First-principles data

Within HSE, a defect pair of a H interstitial and an Y-on-Hf substitution in monoclinic HfO2 (charge -1, spin 1/2, about C1 symmetry, nucleus: Hf with 7 O at 2.05 to 2.23 Å, 3.34 Å from the atom with the most spin) (remark: hardly checked against measurements for such a metal; this charge is never the stable one; the orbital term is left out, and may be large; the isotropic part lacks core polarization) is found to have a smallest-magnitude principal value of the ¹⁷⁷Hf hyperfine tensor of 15.4 MHz, a hafnium-177 hyperfine interaction tensor eigenvalue with the middle absolute value of 17.9 MHz and a ¹⁷⁷Hf HFC principal value Aii (greatest in magnitude) of 18.1 MHz.